DFT results

At the optB88-vdW level, Th4PNAs2O2 (Pm) (remark: doubtful: it includes the strain energy of another functional's geometry) shows a Th2NAsO–Th2PAsO mixing energy (P2/m endmembers as reference) of 65.11 meV per atom.